First-principles data

| Compound | Symmetry | Method | Result |
|---|---|---|---|
| NaBaIrH6 | F-43m | at 0 K, r2SCAN | maximum rij^S 4.06 pm/V; maximum clamped electro-optic figure of merit n³r 26.3 pm/V; maximum clamped EO figure of merit n³r/εr (εr in the field direction) 2.83 pm/V |
| NaAuAs2I8 | C2 | at 0 K, r2SCAN | maximum rij^S 31.15 pm/V; highest clamped EO figure of merit n³r 331.5 pm/V; n³r^S/ε in the optimum orientation (ε ∥ applied field) 41.48 pm/V |
| LiLaGeS4 | Ama2 | at 0 K, r2SCAN+rVV10 | maximum rij^S 3.85 pm/V; highest clamped EO figure of merit n³r 50.4 pm/V; n³r^S/ε in the optimum orientation (ε ∥ applied field) 4.30 pm/V |
| LiSbP2Se6 | P-31c | at 0 K, the Pockels tensor | maximum rij^S 0.00 pm/V; maximum clamped EO figure of merit n³r/εr (εr in the field direction) 0.00 pm/V; maximum clamped electro-optic figure of merit n³r 0.0 pm/V |
| MoTeO5 | P2_1 | at 0 K, r2SCAN+rVV10 | maximum rij^S 19.00 pm/V; highest clamped EO figure of merit n³r 202.5 pm/V; n³r^S/ε in the optimum orientation (ε ∥ applied field) 9.33 pm/V |
| lead hydroxychloride | P6_3mc | at 0 K, r2SCAN | maximum rij^S 15.22 pm/V; highest clamped EO figure of merit n³r 130.5 pm/V; maximum clamped EO figure of merit n³r/εr (εr in the field direction) 8.86 pm/V |
| zinc-blende GaP | F-43m | at 0 K, r2SCAN+rVV10 | maximum rij^S 1.55 pm/V; maximum clamped electro-optic figure of merit n³r 44.0 pm/V; maximum clamped EO figure of merit n³r/εr (εr in the field direction) 3.89 pm/V |
| LiMoO2(PO4) | P1 | at 0 K, r2SCAN | maximum rij^S 7.95 pm/V; maximum clamped electro-optic figure of merit n³r 43.2 pm/V; maximum clamped EO figure of merit n³r/εr (εr in the field direction) 6.64 pm/V |